DFT-r2SCAN gives an O atom (bonded to 1 In and 2 Ga; 2.65 Å from the defect) at an O vacancy (charge 0; the missing O was bonded to 3 In; nearest metals In at 1.9 Å, In at 2.1 Å, In at 2.4 Å, Ga at 3.3 Å and Ga at 3.6 Å) in low-density non-crystalline InGaZnO4 (mass density 4.75 g/cm³) (remark: not checked against measurements; a learned potential made the glass; with the core hole its sign may differ) an initial-state O 1s core-level shift (CLS) from the mean O binding energy in the defect-free film of 0.38 eV and an O 1s BE shift (initial state only, same atom, defective minus pristine) of -0.27 eV.

DFT-r2SCAN predicts that an O atom (bonded to 1 In and 3 Zn; 3.90 Å from the defect) at an O vacancy (charge +2; the missing O was bonded to 1 In, 1 Ga and 2 Zn; nearest metals Zn at 1.9 Å, Ga at 2.0 Å, In at 2.0 Å, Zn at 2.7 Å and Zn at 3.7 Å) in amorphous multicomponent oxide with In, Ga and Zn cations in a mole ratio of 2:1:1 (remark: not checked against measurements; a learned potential made the glass; includes a lasting rearrangement of the glass; without the cell's charged background, about 0.2 eV higher per unit of positive charge; with the core hole its sign may differ) has an initial-state O 1s core-level shift (CLS) from the mean O binding energy in the defect-free film of 0.10 eV and an O 1s BE shift (initial state only, same atom, defective minus pristine) of -0.07 eV.

DFT-r2SCAN predicts that an O atom (bonded to 3 In; 3.87 Å from the defect) at interstitial H (charge +1; as a hydroxyl; nearest metals In at 2.5 Å, In at 2.6 Å, In at 2.8 Å, In at 2.9 Å and In at 2.9 Å) in non-crystalline In-Ga oxide of metal composition In:Ga = 3:1 (remark: not checked against measurements; a learned potential made the glass; without the cell's charged background, about 0.2 eV higher per unit of positive charge; with the core hole its sign may differ) has an initial-state O 1s core-level shift (CLS) from the mean O binding energy in the defect-free film of 0.12 eV and an O 1s BE shift (initial state only, same atom, defective minus pristine) of 0.29 eV.

DFT-r2SCAN predicts that an O atom (bonded to 4 In; 2.90 Å from the defect) at an O vacancy (charge 0; the missing O was bonded to 3 In; nearest metals In at 1.6 Å, In at 2.0 Å, In at 2.3 Å, In at 3.6 Å and In at 3.6 Å) in non-crystalline In-Zn oxide of metal composition In:Zn = 2:1 (remark: not checked against measurements; a learned potential made the glass; it may ionize in a larger cell; with the core hole its sign may differ) has an initial-state O 1s core-level shift (CLS) from the mean O binding energy in the defect-free film of -0.24 eV and an O 1s BE shift (initial state only, same atom, defective minus pristine) of -0.12 eV.

DFT-r2SCAN predicts that an O atom (bonded to 3 Ga; 2.23 Å from the defect) at an O vacancy holding one H (charge -1; as H on metal; the missing O was bonded to 3 Ga; nearest metals Ga at 1.5 Å, Ga at 1.6 Å, Ga at 2.1 Å, Ga at 2.7 Å and Ga at 3.4 Å) in amorphous In-Ga-Zn oxide (In:Ga:Zn = 1:4:1) (remark: not checked against measurements; a learned potential made the glass; metals trap two of the electrons, and in HSE06 such forms are almost never as stable as charge +1; without the cell's charged background, about 0.2 eV higher per unit of positive charge; with the core hole its sign may differ) has an initial-state O 1s core-level shift (CLS) from the mean O binding energy in the defect-free film of -0.54 eV and an O 1s BE shift (initial state only, same atom, defective minus pristine) of -0.12 eV.

DFT-r2SCAN predicts that an O atom (bonded to 3 Ga; 2.83 Å from the defect) at interstitial H (charge -1; as H on metal; nearest metals Ga at 1.6 Å, Zn at 1.8 Å, Ga at 2.9 Å, Ga at 3.2 Å and Zn at 3.2 Å) in amorphous Ga-Zn oxide (Ga:Zn = 2:1) (remark: not checked against measurements; a learned potential made the glass; usually not the lowest form at this charge; includes a lasting rearrangement of the glass; without the cell's charged background, about 0.2 eV higher per unit of positive charge; with the core hole its sign may differ) has an initial-state O 1s core-level shift (CLS) from the mean O binding energy in the defect-free film of 0.56 eV and an O 1s BE shift (initial state only, same atom, defective minus pristine) of 0.30 eV.

DFT-r2SCAN gives an O atom (bonded to 3 In and 1 Ga; 2.44 Å from the defect) at interstitial H (charge -1; as H on metal; nearest metals Zn at 1.7 Å, In at 1.8 Å, In at 2.4 Å, In at 3.1 Å and Zn at 3.6 Å) in amorphous In-Ga-Zn oxide (In:Ga:Zn = 2:1:2) (remark: not checked against measurements; a learned potential made the glass; usually not the lowest form at this charge; without the cell's charged background, about 0.2 eV higher per unit of positive charge; with the core hole its sign may differ) an initial-state O 1s core-level shift (CLS) from the mean O binding energy in the defect-free film of 0.39 eV and an O 1s BE shift (initial state only, same atom, defective minus pristine) of -0.04 eV.

DFT-r2SCAN predicts that an O atom (bonded to 4 In; 3.64 Å from the defect) at interstitial H (charge -1; as H on metal; nearest metals Zn at 1.7 Å, In at 2.3 Å, In at 2.4 Å, In at 2.5 Å and In at 3.0 Å) in amorphous multicomponent oxide with In, Ga and Zn cations in a mole ratio of 4:1:1 (remark: not checked against measurements; a learned potential made the glass; usually not the lowest form at this charge; includes a lasting rearrangement of the glass; without the cell's charged background, about 0.2 eV higher per unit of positive charge; with the core hole its sign may differ) has an initial-state O 1s core-level shift (CLS) from the mean O binding energy in the defect-free film of -0.06 eV and an O 1s BE shift (initial state only, same atom, defective minus pristine) of 0.40 eV.

DFT-r2SCAN predicts that an O atom (bonded to 2 In and 1 Ga; 2.68 Å from the defect) at an O vacancy holding one H (charge -1; as H on metal; the missing O was bonded to 1 In, 1 Ga and 2 Zn; nearest metals Zn at 2.1 Å, In at 2.3 Å, Zn at 2.3 Å, Ga at 2.5 Å and Ga at 3.4 Å) in amorphous multicomponent oxide with In, Ga and Zn cations in a mole ratio of 1:1:2 (remark: not checked against measurements; a learned potential made the glass; metals trap two of the electrons, and in HSE06 such forms are almost never as stable as charge +1; includes a lasting rearrangement of the glass; without the cell's charged background, about 0.2 eV higher per unit of positive charge; with the core hole its sign may differ) has an initial-state O 1s core-level shift (CLS) from the mean O binding energy in the defect-free film of -0.16 eV and an O 1s BE shift (initial state only, same atom, defective minus pristine) of -0.25 eV.

DFT-r2SCAN predicts that an O atom (bonded to 1 Ga and 3 Zn; 3.00 Å from the defect) at an O vacancy holding one H (charge +1; as H on metal; the missing O was bonded to 1 In, 1 Ga and 2 Zn; nearest metals Ga at 1.7 Å, Zn at 2.1 Å, Zn at 2.3 Å, In at 2.8 Å and Ga at 3.5 Å) in amorphous multicomponent oxide with In, Ga and Zn cations in a mole ratio of 1:3:2 (remark: not checked against measurements; a learned potential made the glass; without the cell's charged background, about 0.2 eV higher per unit of positive charge; with the core hole its sign may differ) has an initial-state O 1s core-level shift (CLS) from the mean O binding energy in the defect-free film of 0.68 eV and an O 1s BE shift (initial state only, same atom, defective minus pristine) of 0.09 eV.